{"formula": "NaFe2O3", "sg": "P-3m1", "case": "+1.5% uniaxial strain along [1-100]", "xc": "r²SCAN", "remark": "not the ground state", "net magnetic moment [μB/atom]": 1.50}
{"formula": "CuZnCl4", "sg": "P-4m2", "xc": "PBE+D3", "net magnetic moment [μB/atom]": 0.17}